When Sb substituting for Te in Cu2CdSiS2Te2 [Fmm2] (1 in 8) is calculated with r2SCAN+SOC (remark: doubtful: it includes the strain energy of another functional's geometry), the substitution energy is 1.0 eV.
When the (1 0 1) face of Sr$_5$O$_4$ [I4/m] (8.8 Å thick) is calculated with DFT (r2SCAN), the mean distance to the nearest neighbour is 2.407 Å, the distance between the film's outermost nuclei is 7.713 Å and the shortest distance between two atoms is 2.363 Å.
We ran r2SCAN+rVV10 on Mo$_4$TeS$_7$ [R3m] and found that its formation energy is -1.0 eV per atom.
We ran r2SCAN+D3(BJ) on a free-standing 2D crystal of SbGaTe$_3$ [P2$_1$/m] (1 ML) and found that its computed band gap is 0.4 eV.
When a neutral W-site vacancy (V$_{W}$) (site 2 of 3) in NbW$_3$Se$_7$Te [P3m1] (simulation box of 48 atoms) is calculated with mBEEF, the density of states within about 0.4 eV of the Fermi level is 0.314 states/eV per atom.
We ran DFT (PBEsol) on Sn4Te3Se [Pm-3m] and found that its volume is 30 Å³ per atom.
We ran DFT (PBEsol) on Zr$_4$GeC$_2$As [P-6m2] and found that its lowest optical phonon at the zone centre (negative if imaginary) is 90.60 cm⁻¹.
When a neutral Pb-site vacancy (V$_{Pb}$) in K$_2$CdPbO$_4$ [P2/m] (32-atom supercell, elemental reference states) is calculated with DFT (PBEsol), the formation energy is 7.7 eV.
When ScHf$_4$Zn$_5$ [P4/mmm] is calculated with DFT (r2SCAN), the formation energy is -0.3 eV per atom.
When Y$_4$ZnAl$_3$ [P4/mmm] is calculated with hybrid DFT (HSE06), the formation energy is -0.5 eV per atom.
We ran PBEsol+U on the (0 1 0) face of MgCu$_2$SiSe$_3$Te [Cm] (12.2 Å thick) and found that its electron affinity is 3.9 eV.
When S substituting for Se (next to 3 Cd and 1 Zn) in Cd3ZnSe2Te2 [Pm] (1 in 8) is calculated with DFT-LDA (remark: doubtful: it includes the strain energy of another functional's geometry), the substitution energy is -0.2 eV.
We ran HSE12s on the (010) surface of Cs2TeO2F4 [C2/m] (9.4 Å film) and found that its computed band gap is 5.5 eV.
We ran r2SCANh on a Mo atom occupying a Re lattice site (Mo$_{Re}$) in ReO$_2$F$_3$ (rhenium dioxide trifluoride) [P2$_1$/c] (substituted fraction x = 1/8) (remark: doubtful) and found that its computed widest gap near the Fermi level is 2.873 eV.
We ran r2SCAN+SOC on the (0 0 1) face of TaPt$_8$ [I4/mmm] (5.9 Å thick) and found that its work function is 5.3 eV.
When Fe$_3$Co$_4$ [I4/mmm] is calculated with MS-B86bl, the density of states within about 0.4 eV of the Fermi level is 0.475 states/eV per atom, the spin polarisation near the Fermi level is -39.84 % and the largest spin moment on one atom is 2.921 μB.
When LaRhPdSbAs [P4/nmm] is calculated with HSE12, the computed band gap is 0.0 eV.
When IrCo$_5$Al$_6$ [Cmmm] is calculated with PET-OMat-S (machine-learned potential), the lowest optical phonon at the zone centre (negative if imaginary) is 128.5 cm⁻¹.
When the (1 1 0) face of VNi [P4/mmm] (7.0 Å thick) is calculated with DFT (PBEsol), the density of states within about 0.2 eV of the Fermi level is 1.530 states/eV per atom.
We ran DFT (r2SCAN) on TiNiCuAl [F-43m] and found that its formation energy is -0.5 eV per atom.
We ran DFT (PBEsol) on the (1 1 0) face of BaLa$_2$Zn$_3$ [P4/mmm] (5.3 Å thick) and found that its work function is 2.8 eV.
We ran DFT (PBEsol) on a neutral Cd-site vacancy (V$_{Cd}$) (site 3 of 5) in Cd$_5$ZnS$_2$Se$_4$ [Cm] (36-atom supercell, elemental reference states) and found that its formation energy is 3.5 eV.
We ran hybrid DFT (HSE06) on the (0 0 1) face of perovskite YRuO$_3$ (7.7 Å thick) and found that its net magnetic moment is 0.5 μB per atom.
When a Sr atom occupying a Ba lattice site (Sr$_{Ba}$) in BaCaZn [P4/mmm] (25% Sr substitution) is calculated with DFT (r2SCAN), the lattice constant a is 3.897 Å, the lattice constant c is 14.14 Å, the mean distance from the doped site to its 4 nearest neighbours is 3.338 Å and the change in volume per atom is -2.457 %.